crystal & space group & system & method & remark & total magnetization of the cell [μ_B] & largest local spin magnetic moment μ$_{spin}$ [μ_B] \\
\hline
monoclinic Mg$_{12}$CSe$_{11}$ & Cc & middle pair & GGA-PBEsol & - & 4 & 1.111 \\
monoclinic magnesium cobalt fluoride (MgCoF$_{5}$) & C2/c & $\mathrm{Au_{Mg}}$ defect, 1 in 8 & GGA-PBEsol & not the ground state & 31 & 3.044 \\
rhombohedral lithium silver bismuth chloride (LiAg$_{2}$BiCl$_{6}$) & R3 & $\mathrm{V_{Ag}}^{0}$ defect (site 2 of 2), 30-atom cell & rVV10 & doubtful: the moment doesn't fit the electron count, so bands are partly filled on this k-mesh & 0.693 & 0.113 \\
15R-SiC & - & $\mathrm{Re_{Si}}$ defect (site 4 of 5), 1 in 35 & r2SCAN+D3(BJ) & - & 1 & 0.523 \\
β-OsP$_{4}$ & P$\bar{1}$ & $\mathrm{S_{P}}$ defect (site 4 of 6), 1 in 36 & DFT-LDA & doubtful: the moment doesn't fit the electron count, so bands are partly filled on this k-mesh & 0.862 & 0.176 \\
YVO4 & I41/amd & Cr substituting for V, 1 in 8 & GGA-PBEsol & - & 1 & 0.725 \\
L21 TaCo$_{2}$Ga & - & $\mathrm{Zr_{Ta}}$ defect, 1 in 8 & GGA-PBEsol & doubtful: the smearing may have much effect on the result & 14.74 & 0.959 \\
CsCO3 & R-3c & neutral O vacancy, 40-atom cell & r²SCAN & - & 6 & 0.251 \\
Ca2SnS4 & Pbam & neutral Sn vacancy, 28-atom cell & GGA-PBEsol & doubtful: the moment doesn't fit the electron count, so bands are partly filled on this k-mesh & 1.394 & 0.274 \\
tetragonal ruthenium germanide (Ru$_{2}$Ge$_{3}$) & P$\bar{4}$c2 & $\mathrm{W_{Ru}}$ defect (site 1 of 3), 1 in 16 & GGA-PBEsol & doubtful: the moment doesn't fit the electron count, so bands are partly filled on this k-mesh & 1.654 & 0.480 \\
Zn2SiO4-V & Imma & Nb substituting for Si, 1 in 4 & r²SCAN & - & 0.969 & 0.681 \\
CdCN2 & R-3m & Ni substituting for Cd, 1 in 8 & r²SCAN & - & 1.996 & 1.596 \\